Calculated properties

formula & case & method & remark & reaction enthalpy at 298 K [eV] \\
\hline
the reaction Mo((CH3)3CN)2Cl2(g) + 1/5 H2O(g) → Mo(s) + 2 CH3C(CH3)NH(g) + 3/5 CH3CCH(g) + 1/5 CO(g) + 2 HCl(g) & - & ωB97M(2) with measured sublimation enthalpies & the same calculation in ωB97M-V missed its lab check & 3.50 \\
reaction Ir(CH2CHCH2)3(g) + 51/4 O2(g) → Ir(s) + 9 CO2(g) + 15/2 H2O(g) & - & ωB97M(2) with measured sublimation enthalpies & the same calculation in ωB97M-V missed its lab check & -56.29 \\
reaction Pt(CH3)3Cp(g) + SiH3N(CH3)2(g) → PtSi(s) + CpH(g) + CH3NCH2(g) + 3/2 C2H4(g) + 3 H2(g) & - & ωB97M-V with measured sublimation enthalpies and rev-vdW-DF2's formation energy of the solid & this method missed its lab check & -0.55 \\
the reaction Ru(CH3)Cp(CO)2(g) + 2 H2(g) → Ru(s) + 3 C2H4(g) + 2 CO(g) & - & CCSD(T) with measured sublimation enthalpies & - & 1.39 \\
reaction 3 Al(CH3)3(g) + 1/2 [ScCl3]2(g) → Al3Sc(s) + 3 C2H6(g) + 3 CH3Cl(g) & - & ωB97M-V with measured sublimation enthalpies and rev-vdW-DF2's formation energy of the solid & this method missed its lab check & 2.97 \\
reaction NbI₅(g) + 13/2 Si₂H₆(g) → NbSi₂(s) + 5/4 SiI₄(g) + 39/4 SiH₄(g), per NbI₅ consumed & - & ωB97M-V with measured sublimation enthalpies and rev-vdW-DF2's formation energy of the solid & this method missed its lab check & -4.70 \\
the reaction 1/2 [RhCl3]2(g) + 3/2 HCOOH(g) → Rh(s) + 3/2 CO2(g) + 3 HCl(g) & - & CCSD(T) with measured sublimation enthalpies & - & -2.70 \\
reaction RhH(PF3)4(g) + AlH3(N(CH3)3)(g) → RhAl(s) + N(CH3)3(g) + 4 PF3(g) + 2 H2(g) & - & ωB97M(2) with measured sublimation enthalpies and rev-vdW-DF2's formation energy of the solid & the same calculation in ωB97M-V missed its lab check & 0.16 \\
the reaction Ni(CO)4(g) + 2 SiH3CH3(g) → NiSi2(s) + 4 CO(g) + 2 H2(g) + 2 CH4(g) & - & CCSD(T) with measured sublimation enthalpies and rev-vdW-DF2's formation energy of the solid & - & -0.15 \\
reaction 3 Ir(EtCp)(cod)(g) + 5 SiH3N(CH3)2(g) → Ir3Si5(s) + 3 cyclo[C(CHCH3)CHCHCHCH](g) + 3 CHCCCH(g) + 17/2 C2H2(g) + 5 HCN(g) + 28 H2(g) & cod: 1,5-cyclooctadiene & CCSD(T) with measured sublimation enthalpies and rev-vdW-DF2's formation energy of the solid & - & 39.54 \\
the reaction RhH(PF3)4(g) + SiHCl3(g) + 1/2 H2(g) → RhSi(s) + 4 PF3(g) + 3 HCl(g) & - & ωB97M(2) with measured sublimation enthalpies and rev-vdW-DF2's formation energy of the solid & the same calculation in ωB97M-V missed its lab check & 2.72 \\